DFT results

crystal, theory, remark, result
R-3m YOF(0001) on P63/mmc WSe2(0001), r2SCAN+rVV10, -, work of separation 0.28 J m⁻²; shortest nearest-neighbour distance across the interface 3.10 angstrom; interface dipole Δ -0.04 eV
film of CdI2-type PdTe2(0001) on tetragonal BaTiO3(100), r2SCAN+rVV10, this method failed a lab check: work of separation, work of separation 0.44 J m⁻²
film of orthorhombic InBr(010) on orthorhombic SrGd2O4(001), r2SCAN+rVV10, -, work of separation 0.62 J m⁻²; shortest nearest-neighbour distance across the interface 2.26 angstrom; interface dipole Δ 0.37 eV
film of face-centered cubic Rh(100) on tetragonal CdSnP2(100), r2SCAN+rVV10, this method failed a lab check: work of separation, work of separation 3.27 J m⁻²